Simulation summary

Q: What does HSE give for a (010)-oriented AgCu5 surface in Cmmm (16.4 Å slab) (remark: doubtful)?
A: The density of states within about 0.2 eV of the Fermi level is 0.316 states/eV per atom.

Q: What does HISS give for the (11-20) surface of ScCuIn in P63/mmc (9.0 Å film)?
A: The density of states within about 0.2 eV of the Fermi level is 0.548 states/eV per atom.

Task: estimate the OFR2 result for a neutral missing Y atom in YTaAl in P4/nmm (24-atom supercell).
Answer: density of states within about 0.4 eV of the Fermi level 0.889 states/eV per atom

Q: What does GGA-PBEsol give for a neutral missing La atom (site 3 of 4) in La4YLuO9 in Cm (30-atom supercell)?
A: The net spin moment of the cell is 1 μB and the largest spin moment on one atom is 0.486 μB.

Task: estimate the AM05 result for a neutral Li interstitial in In3Ga5P8 in Amm2 (32-atom cell, from the pure elements) (remark: doubtful: it includes the strain energy of another functional's geometry).
Answer: formation energy 0.58 eV

Task: estimate the r2SCAN+SOC result for the (111) surface of CuSn2 in Fm-3m (11.1 Å film) (remark: doubtful: it includes the strain energy of another functional's geometry).
Answer: surface energy 0.47 J/m²

Q: What does DD-r2SCANH give for vanadium at the Sb position (3-fold site) in stibnite antimony(III) sulfide (6.25% V substitution)?
A: The calculated widest gap near the Fermi level is 1.237 eV, the calculated gap between filled and empty levels is 1.237 eV, the net spin moment of the cell is 2 μB and the largest spin moment on one atom is 1.885 μB.
In experiments on undoped Sb2S3 (orthorhombic, Pnma), the band gap is 1.7 eV (300 K).

Q: What does PBEsol+DMFT give for a (001)-oriented TaV2N surface in C2/m (11.2 Å slab)?
A: The largest lasting moment of a d shell in the paramagnet is 2.089 μB and the largest instantaneous moment of a d shell is 2.676 μB.